Task: estimate the r2SCAN+rVV10 result for CuNiTe2 in P-4m2.
Answer: shear modulus 18.3 GPa, elastic modulus 47.7 GPa, ν 0.30, ρ 7.29 g/cm^3, bulk modulus (K) 38.6 GPa and universal anisotropy factor AU 0.32